[HSE] N on O's site in amorphous Ga-Zn oxide (Ga:Zn = 1:2), mean over 5 sites with 1 Ga + 3 Zn around the defect's anion, Fermi level at the conduction band minimum, against ½N2 and ½O2 (remark: a learned potential made the glass; not checked against measurements, and a related check on crystals missed; a single hole may be bound too weakly): E_f (q = 0) = 4.65 eV
[G0W0@r2SCAN + r2SCAN relaxation energies] cubic ordered Ga0.875Al0.125As [F-43m], As-site O, ordered alloy, 16e Wyckoff site, mixed Al1Ga3 coordination shell, average bond length 2.45 Å (remark: spin-orbit coupling matters here, and is left out; not converged with the cell's size; not checked against measurements): charge-state transition level (1−/1+) referenced to the VBM = 1.00 eV
[r²SCAN] interstitial carbon near the 4H-SiC(0001)/Al2O3 interface, 0.5 Å into the amorphous Al2O3 from interface 2, the C face, (000-1), of 4H-SiC against Al2O3, bonded to 1 C + 3 Si at charge +2, bonded to 2 Al + 1 C + 1 Si at charge -4, Fermi level at the VBM of 4H-SiC, against graphite (remark: one site in one model; includes a wider rearrangement of the stack; its depth differs with its charge; not checked against measurements): E_f (q = +2) = 0.85 eV, E_f (q = +1) = 1.55 eV
[r2SCAN+rVV10] clean (0001) face of AlN in the (2×2) aluminum-adatom phase, neutral As atom on N's site, lateral cell size 1.00 nm² (remark: includes a rearrangement of the surface; its k-points omit Γ, so the gap may be too wide): highest occupied level of the slab (with As in the sixth atomic layer, relative to vacuum) = -4.47 eV, lowest unoccupied level of the slab (with As in the sixth atomic layer, relative to vacuum) = -3.00 eV